DFT results

CaIn2O4 (Fd-3m)
functional: r²SCAN
band gap's slope at 300 K (by thermal expansion): -0.11 meV/K
band gap's zero point shift (by thermal expansion): -38 meV
band gap's shift at 300 K (by thermal expansion): -56 meV

Na₂BeGeCl₆ (R3, No. 146)
functional: r²SCAN
band gap's slope at 300 K (by vibrations at a fixed lattice): -2.81 meV/K
band gap's zero point shift (by vibrations at a fixed lattice): -730 meV
band gap's shift at 300 K (by vibrations at a fixed lattice): -1307 meV

3R-copper gallium oxide
functional: r²SCAN
band gap's slope at 300 K: -0.36 meV/K
band gap's zero point shift: -246 meV
band gap's shift at 300 K: -307 meV
band gap's change from 0 to 300 K: -61 meV
mean electronic permittivity: 5.50

RbBiO2 (C2/c)
functional: r²SCAN
band gap's slope at 300 K (by vibrations at a fixed lattice): -0.65 meV/K
band gap's zero point shift (by vibrations at a fixed lattice): -313 meV
band gap's shift at 300 K (by vibrations at a fixed lattice): -427 meV

LaSnSbO₆ (P312, No. 149)
functional: r²SCAN
band gap's slope at 300 K (by thermal expansion): -0.11 meV/K
band gap's zero point shift (by thermal expansion): -48 meV
band gap's shift at 300 K (by thermal expansion): -65 meV

InGe₂TaO₈ (I4̄m2, No. 119)
functional: r²SCAN
band gap's slope at 300 K (by vibrations at a fixed lattice): -0.79 meV/K
band gap's zero point shift (by vibrations at a fixed lattice): -495 meV
band gap's shift at 300 K (by vibrations at a fixed lattice): -626 meV

Ga₇AlP₈ (F4̄3m, No. 216)
functional: r²SCAN
band gap's slope at 300 K: -0.29 meV/K
band gap's zero point shift: -65 meV
band gap's shift at 300 K: -123 meV
band gap's change from 0 to 300 K: -58 meV
mean electronic permittivity: 9.10

WMoSe₄ (P6̄m2, No. 187)
functional: r²SCAN
band gap's slope at 300 K (by vibrations at a fixed lattice): -0.21 meV/K
band gap's zero point shift (by vibrations at a fixed lattice): -34 meV
band gap's shift at 300 K (by vibrations at a fixed lattice): -76 meV

In₇AlP₈ (F4̄3m, No. 216)
functional: r²SCAN
band gap's slope at 300 K: -0.36 meV/K
band gap's zero point shift: -79 meV
band gap's shift at 300 K: -149 meV
band gap's change from 0 to 300 K: -70 meV
mean electronic permittivity: 9.20

CaWO4 (I41/a)
functional: r²SCAN
band gap's slope at 300 K: -1.01 meV/K
band gap's zero point shift: -686 meV
band gap's shift at 300 K: -844 meV
band gap's change from 0 to 300 K: -158 meV
mean electronic permittivity: 3.60
measured: electronic permittivity 3.75 (scheelite, along c)

calcite-type gallium borate (R3̄c, No. 167)
functional: r²SCAN
band gap's slope at 300 K (by vibrations at a fixed lattice): -0.78 meV/K
band gap's zero point shift (by vibrations at a fixed lattice): -628 meV
band gap's shift at 300 K (by vibrations at a fixed lattice): -745 meV

orthorhombic-I hafnium oxide (Pbca, No. 61)
functional: r²SCAN
band gap's slope at 300 K (by vibrations at a fixed lattice): -0.65 meV/K
band gap's zero point shift (by vibrations at a fixed lattice): -491 meV
band gap's shift at 300 K (by vibrations at a fixed lattice): -595 meV